First-principles data

[ωB97M-V//PBE0-D3(BJ)] gas-phase reaction Si(CH3)3(OC(CH3)(CHC(CH3)(O))) → Si(CH3)3(OH) + CH3C(O)CHCCH2 (remark: this method missed its lab check on main-group barriers): activation enthalpy at 298 K (one step) = 306.6 kJ/mol
[transition-state theory on r2SCAN+rVV10 (no better than guessing on published processes)] TiN(111), with a full layer of O in the places of the next N, and H on one O in three versus amorphous HfO2 with 6.7 OH per nm², initial uptake of MoO2Cl2 after the inhibitor butanethiol (100 Pa; a layer with a one-molecule gap in each cell wherever it stays), precursor at 10 Pa (remark: this method missed its lab check on sticking probabilities; first steps on ideal surfaces, not a film's selectivity; one patch of a glass that a learned potential made; the limits are for a further step that takes 1 s or no time; this approach missed its lab check on selectivity; uptake on oxidised TiN is rough): lower limit of log10 of the uptake rate on oxidised TiN over that on HfO2 (250 °C) = -1.4, upper limit of log10 of the uptake rate on oxidised TiN over that on HfO2 (250 °C) = 0.0
[LAK on r2SCAN geometries] underdense amorphous InGaZnO4 of density 5.53 g/cm³, Ga atom (bonded to 4 O at 1.82 to 1.91 Å), non-defective cell, melt-quench realization 4 (remark: such values missed their lab check; a learned potential made the glass): quadrupole coupling C_Q of ⁷¹Ga = -18.5 MHz
[r2SCAN+rVV10] dried amorphous SiO2 with 1.4 × 10¹⁴ free OH/cm² and strained, exposed surface Si, reaction RuO4 → RuO3* + O* (opening one of the surface's Si-O bonds), lateral cell area: 1.45 nm² (remark: an unconfirmed saddle; one patch of a glass that a learned potential made; the slab has a lower form): Bader charge of the reacting Si atom at the transition state = 3.33 e, Bader charge of the reacting Ru atom at the transition state = 2.37 e
[RPBE//rev-vdW-DF2] reaction Ru(tmm)(CO)3* + O* → Ru(tmm)(CO)2* + CO2* on Ru(10-15), tmm: trimethylenemethane (remark: this method puts whole depositions too far uphill): reaction energy (each species adsorbed separately) = 0.26 eV
[HSE06 ΔSCF on r2SCAN+rVV10 geometries] AlN(10-10), with one NH2 on each top Al and one H on each top N, Mo atom (in ClMoO2; bonded to 2 O and Cl, and to 2 N of the surface) of the adsorbed product of the step N-H* + MoO2Cl2 → N-MoO2Cl* + HCl, coverage 1.08 per nm² (remark: its lab check passed, but had no case like this; its calibration, in a metal, may not carry over; the product may have lower forms; less sure, as electrons probably drifted into a level that the hole pulls down; functionals disagree widely; less sure for a transition metal in a compound): core-level Mo 3d5/2 binding energy (from the vacuum level of the adsorbate-free surface, calibrated to one measured line) = 236.49 eV
[B2GP-PLYP-D3(BJ)//ωB97X-D3(BJ)] the gas-phase dissociative ionization e⁻ + Ir(Me-amd)(C2H4)2 → Ir(C2H4)2 + Me-amd⁺ (rearranged) + 2 e⁻, Me-amd: N,N'-dimethylacetamidinato (remark: not checked against measurements): thermochemical threshold energy at 0 K = 11.89 eV
[r2SCAN+rVV10] CH3/C54-TiSi2(001), clean surface, molecular adsorption, coverage 0.64 nm⁻² (remark: not checked against measurements; the thin slab distorts; the surface is metastable, as it has a lower form): adsorption energy (negative if bound) = -2.20 eV
[HISS] oxygen vacancy with incorporated fluorine near the interface between amorphous SiO2 and the amorphous InGaZnO4 beneath it, distance from interface 2 into the amorphous InGaZnO4: 0.7 Å (remark: one site in one model; a lower structure may be missing; not checked against measurements): binding energy (positive if bound) relative to a free F atom (Fermi level at the VBM of amorphous InGaZnO4) = 1.93 eV, binding energy (positive if bound) relative to a free F atom (Fermi level at mid-gap of amorphous InGaZnO4) = 3.70 eV, binding energy (positive if bound) relative to a free F atom (Fermi level at the CBM of amorphous InGaZnO4) = 5.48 eV
[r2SCAN] ZrO2:Ge (polar orthorhombic, Pca2_1) with Ge on 3.12% of cation sites and 1.56% of O sites vacant, the vacancies uncompensated, zero external stress, random alloy modelled by one Zr31GeO63 SQS (remark: not checked against measurements): computed band gap (counting any defect levels) = 3.0 eV
[ωB97X-D3(BJ)] gaseous CF3COMe⁺, doublet, cation of: 1,1,1-trifluoroacetone: C-H bond length = 1.091 Å, shortest C-C bond length = 1.492 Å, longest C-C bond length = 1.897 Å, C-O bond length = 1.153 Å, shortest C-F bond length = 1.284 Å, longest C-F bond length = 1.296 Å
[RPBE//rev-vdW-DF2] Ta((CH3)3CN)(NH) adsorbed on N-terminated ε-TaN(10-11) (remark: the same calculation in rev-vdW-DF2 missed its lab check): formation energy (against Ta(s), CH4(g), NH3(g) and H2(g)) = 2.18 eV
[rev-vdW-DF2//r2SCAN+rVV10] Si(111) with one H on each top Si atom, etch step (*Si)Ge(OH)3 + H2O(g) → *SiH + Ge(OH)4(g) (H2O breaking the last Ge-Si back bond), lateral cell area of 1.15 nm² (remark: not checked against measurements): adsorption energy before reaction (negative if bound) = -0.45 eV, reaction energy (from the separated reactants to the separated products) = 0.33 eV, reaction energy (from the separated reactants to the adsorbed products, before desorption) = 0.09 eV, desorption energy of the gaseous product = 0.24 eV
[ωB97M-V/C-PCM//B3LYP-D4] Si–N bond cleavage by F⁻ in the silicon nitride cluster model Si(OH)3-NHSiH3 in aqueous solution, 3 extra explicit H2O, [etchant] = 1 M, associative pathway (remark: this method missed its lab check): Gibbs energy of the fourth transition state relative to the separated reactants (Si-N breaks, 25 °C) = 46.6 kJ/mol, Gibbs energy of the product complex relative to the separated reactants (25 °C) = -6.9 kJ/mol
[scalar-relativistic r2SCAN] Si + Sb system (two neutral atoms in free space), state: lowest found, energy reference: free atoms (remark: not checked against measurements): interaction energy (0.25 Å apart) = 7650.7 eV, interaction energy (0.3 Å apart) = 5101.9 eV, interaction energy (0.35 Å apart) = 3541.3 eV, interaction energy (0.45 Å apart) = 1802.3 eV, interaction energy (0.5 Å apart) = 1335.5 eV, interaction energy (0.6 Å apart) = 788.2 eV
[ωB97M-V//r2SCAN+rVV10] aminated monoclinic HfO2(001), with 3.8 bridging NH2 and 3.8 bridging OH per nm², etch step *Hf + *OH + HI(g) → *Hf-I + H2O(g) (HI turning OH into H2O), 1.06 nm² cell (remark: not checked against measurements; other bonds change too; the surface is metastable, as it has a lower form): reaction energy (from the separated reactants to the separated products) = 0.88 eV, reaction energy (from the separated reactants to the adsorbed products, before desorption) = -1.56 eV, desorption energy of the gaseous product = 2.44 eV